ωB97M(2)//PBE0-D3(BJ) predicts that the gas-phase reaction W(NtBu)2(OiPr)2 → W(NtBu)2(OiPr) + OiPr (remark: not checked against measurements) has a bond-breaking enthalpy at 298 K of 437.6 kJ/mol.
CCSD(T)//PBE0-D3(BJ) predicts that the gas-phase reaction Ru(CO)4(py) → Ru(CO)3(py) + CO (py: pyridine) has a bond-breaking enthalpy at 298 K of 102.2 kJ/mol.
ωB97M(2)//PBE0-D3(BJ) gives the gas-phase reaction AlF3(C2H4) → AlF3 + C2H4 (remark: this method missed its lab check) a bond-breaking enthalpy at 298 K of 66.4 kJ/mol.
r²SCAN-D4//PBE0-D3(BJ) gives the gas-phase reaction Ga(mmp) → Ga + mmp (mmp: 1-methoxy-2-methyl-2-propoxo) (remark: not checked against measurements) a bond-breaking enthalpy at 298 K of 403.4 kJ/mol.
PBE0-D3(BJ) predicts that the gas-phase reaction GeCl3(NCO) → GeCl3 + NCO (remark: not checked against measurements) has a bond-breaking enthalpy at 298 K of 369.9 kJ/mol and a reaction entropy ΔSr (298 K, 1 bar) of 161 J/(mol K).
ωB97M(2)//PBE0-D3(BJ) gives the gas-phase reaction HfCl3(OH) → HfCl3 + OH (remark: not checked against measurements) a bond-breaking enthalpy at 298 K of 555.9 kJ/mol.
r²SCAN-D4//PBE0-D3(BJ) gives the gas-phase reaction SnCl2(CO) → SnCl2 + CO (remark: not checked against measurements; a ligand is only loosely held) a bond-breaking enthalpy at 298 K of 18.4 kJ/mol.
CCSD(T)//PBE0-D3(BJ) gives the gas-phase reaction TeMe(OH) → TeMe + OH (remark: not checked against measurements; spin-orbit coupling is treated only roughly) a bond-breaking enthalpy at 298 K of 258.1 kJ/mol.
CCSD(T)//PBE0-D3(BJ) predicts that the gas-phase reaction Te(SH)2 → Te(SH) + SH (remark: not checked against measurements) has a bond-breaking enthalpy at 298 K of 213.0 kJ/mol.
ωB97M(2)//PBE0-D3(BJ) gives the gas-phase reaction Cu(hfac)(C2Me2) → Cu(hfac) + butyne (C2Me2: 2-butyne, butyne: 2-butyne, hfac: hexafluoroacetylacetonato) (remark: this method missed its lab check) a bond-breaking enthalpy at 298 K of 184.1 kJ/mol.
CCSD(T)//PBE0-D3(BJ) predicts that the gas-phase reaction GaH2(OiPr) → GaH2 + OiPr (remark: not checked against measurements) has a bond-breaking enthalpy at 298 K of 412.0 kJ/mol.
PBE0-D3(BJ) gives the gas-phase reaction InCp → In + Cp (remark: not checked against measurements; spin-orbit coupling is treated only roughly) a bond-breaking enthalpy at 298 K of 304.6 kJ/mol and a reaction entropy ΔSr (298 K, 1 bar) of 148 J/(mol K).
ωB97M(2)//PBE0-D3(BJ) predicts that the gas-phase reaction Rh(iPr-amd)(CO)2 → Rh(iPr-amd)(CO) + CO (iPr-amd: N,N'-diisopropylacetamidinato) (remark: not checked against measurements) has a bond-breaking enthalpy at 298 K of 224.7 kJ/mol.
PBE0-D3(BJ) predicts that the gas-phase reaction Sb(SiMe3)3 → Sb(SiMe3)2 + SiMe3 has a bond-breaking enthalpy at 298 K of 265.5 kJ/mol and a reaction entropy ΔSr (298 K, 1 bar) of 204 J/(mol K).
CCSD(T)//PBE0-D3(BJ) predicts that the gas-phase reaction SiH3I → SiH2I + H has a bond-breaking enthalpy at 298 K of 375.5 kJ/mol.
r²SCAN-D4//PBE0-D3(BJ) predicts that the gas-phase reaction HfCl3(OSiMe3) → HfCl3 + OSiMe3 (remark: not checked against measurements) has a bond-breaking enthalpy at 298 K of 569.5 kJ/mol.
ωB97M-V//PBE0-D3(BJ) gives the gas-phase reaction BiMe2(hmds) → BiMe2 + hmds (hmds: bis(trimethylsilyl)amido) (remark: not checked against measurements) a bond-breaking enthalpy at 298 K of 251.7 kJ/mol, a Gibbs free energy of reaction at 298 K and 1 bar of 187 kJ/mol, a Gibbs free energy of reaction at 500 K and 1 bar of 143 kJ/mol and a Gibbs free energy of reaction at 700 K and 1 bar of 100 kJ/mol.
ωB97M(2)//PBE0-D3(BJ) gives the gas-phase reaction SnCl3(SMe) → SnCl3 + SMe (remark: not checked against measurements) a bond-breaking enthalpy at 298 K of 273.4 kJ/mol.
r²SCAN-D4//PBE0-D3(BJ) predicts that the gas-phase reaction Ti(CH2SiMe3)Cl3 → TiCl3 + CH2SiMe3 has a bond-breaking enthalpy at 298 K of 240.5 kJ/mol.
ωB97M-V//PBE0-D3(BJ) predicts that the gas-phase reaction Cr(CO)5(OH2) → Cr(CO)4(OH2) + CO (remark: this method missed its lab check; a structure keeps a stray imaginary mode) has a bond-breaking enthalpy at 298 K of 124.9 kJ/mol, a Gibbs free energy of reaction at 298 K and 1 bar of 81 kJ/mol, a Gibbs free energy of reaction at 500 K and 1 bar of 50 kJ/mol and a Gibbs free energy of reaction at 700 K and 1 bar of 19 kJ/mol.
ωB97M(2)//PBE0-D3(BJ) gives the gas-phase reaction Ba(dmae)2 → Ba(dmae) + dmae (dmae: 2-dimethylaminoethoxo) (remark: not checked against measurements) a bond-breaking enthalpy at 298 K of 427.3 kJ/mol.
ωB97M(2)//PBE0-D3(BJ) gives the gas-phase reaction Co(CO)3(NO) → Co(CO)2(NO) + CO (remark: this method missed its lab check; the functionals disagree widely; far from the other functionals) a bond-breaking enthalpy at 298 K of 267.0 kJ/mol.
CCSD(T)//PBE0-D3(BJ) predicts that the gas-phase reaction MoO2Br2 → MoO2Br + Br has a bond-breaking enthalpy at 298 K of 346.5 kJ/mol.
PBE0-D3(BJ) predicts that the gas-phase reaction WCl2(NMe2)4 → WCl(NMe2)4 + Cl (remark: the functionals disagree widely) has a bond-breaking enthalpy at 298 K of 290.8 kJ/mol and a reaction entropy ΔSr (298 K, 1 bar) of 146 J/(mol K).